First-principles data

TiSe [P6̄m2] was studied in DFT-r2SCAN, where its density of states within about 0.4 eV of the Fermi energy equals 0.328 states/eV per atom. Li₂Lu₂Pd₂SiGe [R3m] (1 + 1 superlattice) was studied in DFT-PBEsol, where its cell volume per atom equals 16 Å3/atom.